With DFT-r2SCAN, we obtain for the (001) orthorhombic TaPt surface (space group Pmma) (9.9 Å film) a theoretical VBM–CBM gap of 0.00 eV. In the lab, bulk TaPt (phase not stated) shows a band gap of 0 eV (a metal, no gap).